Simulation summary

## Hf4AuTe2 (space group #139)
the learned potential PET-MAD, at its own relaxed structure and not DFT's results
volume after relaxation with a machine learning potential: 23.23 Å³ per atom
formation energy ΔEf with structures relaxed and evaluated by a machine-learned interatomic potential: -0.629 eV/atom
machine-learned force field energy above the hull of competing phases at MLFF-optimised geometries: 51 meV atom⁻¹

## URe2B6 (space group #71)
the learned potential PET-OMATPES, at its own relaxed structure and not DFT's results
volume after relaxation with a machine learning potential: 10.08 Å³ per atom
formation energy ΔEf with structures relaxed and evaluated by a machine-learned interatomic potential: -0.424 eV/atom
machine-learned force field energy above the hull of competing phases at MLFF-optimised geometries: 117 meV atom⁻¹

## Sr2PtGe2O7 (space group #15)
the learned potential PET-MAD, at its own relaxed structure and not DFT's results
volume after relaxation with a machine learning potential: 14.48 Å³ per atom
formation energy ΔEf with structures relaxed and evaluated by a machine-learned interatomic potential: -2.147 eV/atom
machine-learned force field energy above the hull of competing phases at MLFF-optimised geometries: 46 meV atom⁻¹

## CuAlF5 (space group P2/m)
the learned potential PET-MAD, at its own relaxed structure and not DFT's results
volume after relaxation with a machine learning potential: 11.61 Å³ per atom
formation energy ΔEf with structures relaxed and evaluated by a machine-learned interatomic potential: -2.912 eV/atom
machine-learned force field energy above the hull of competing phases at MLFF-optimised geometries: 29 meV atom⁻¹

## ThMn2Fe2Ga4 (space group #99)
the learned potential PET-OMATPES, at its own relaxed structure and not DFT's results
volume after relaxation with a machine learning potential: 16.47 Å³ per atom
formation energy ΔEf with structures relaxed and evaluated by a machine-learned interatomic potential: -0.270 eV/atom
machine-learned force field energy above the hull of competing phases at MLFF-optimised geometries: 119 meV atom⁻¹

## Li9Mn2N4H (space group #87)
the learned potential PET-OMATPES, at its own relaxed structure and not DFT's results
volume after relaxation with a machine learning potential: 9.51 Å³ per atom
formation energy ΔEf with structures relaxed and evaluated by a machine-learned interatomic potential: -0.436 eV/atom
machine-learned force field energy above the hull of competing phases at MLFF-optimised geometries: 148 meV atom⁻¹

## RbNiMn2O6 (space group Cm)
the learned potential PET-OMATPES, at its own relaxed structure and not DFT's results
volume after relaxation with a machine learning potential: 14.23 Å³ per atom
formation energy ΔEf with structures relaxed and evaluated by a machine-learned interatomic potential: -1.848 eV/atom
machine-learned force field energy above the hull of competing phases at MLFF-optimised geometries: -46 meV atom⁻¹

## Ba2Gd2Sn3Te8 (space group #3)
the learned potential PET-OMATPES, at its own relaxed structure and not DFT's results
volume after relaxation with a machine learning potential: 37.30 Å³ per atom
formation energy ΔEf with structures relaxed and evaluated by a machine-learned interatomic potential: -1.177 eV/atom
machine-learned force field energy above the hull of competing phases at MLFF-optimised geometries: 73 meV atom⁻¹

## CeOF2 (space group #62)
the learned potential PET-OMATPES, at its own relaxed structure and not DFT's results
volume after relaxation with a machine learning potential: 13.48 Å³ per atom
formation energy ΔEf with structures relaxed and evaluated by a machine-learned interatomic potential: -3.873 eV/atom
machine-learned force field energy above the hull of competing phases at MLFF-optimised geometries: 32 meV atom⁻¹

## Hg3O (space group #138)
the learned potential PET-MAD, at its own relaxed structure and not DFT's results
volume after relaxation with a machine learning potential: 25.03 Å³ per atom
formation energy ΔEf with structures relaxed and evaluated by a machine-learned interatomic potential: -0.181 eV/atom
machine-learned force field energy above the hull of competing phases at MLFF-optimised geometries: 22 meV atom⁻¹

## Nd2Mg4In2As7 (space group P-3m1)
the learned potential PET-OMat, at its own relaxed structure and not DFT's results
volume after relaxation with a machine learning potential: 27.14 Å³ per atom
formation energy ΔEf with structures relaxed and evaluated by a machine-learned interatomic potential: -0.664 eV/atom
machine-learned force field energy above the hull of competing phases at MLFF-optimised geometries: 76 meV atom⁻¹

## Pb2CuMoO6 (space group #12)
the learned potential PET-MAD, at its own relaxed structure and not DFT's results
volume after relaxation with a machine learning potential: 16.02 Å³ per atom
formation energy ΔEf with structures relaxed and evaluated by a machine-learned interatomic potential: -1.496 eV/atom
machine-learned force field energy above the hull of competing phases at MLFF-optimised geometries: 86 meV atom⁻¹